Simulation summary

La<sub>2</sub>PdAu<sub>3</sub>Ge<sub>4</sub> (space group P-4m2), aluminum dopant on a germanium site (AlGe) (site 2 of 3), 1 of 16 replaced / PET-OMAD-S (machine-learned potential) / ΔE<sub>sub</sub> -0.5 eV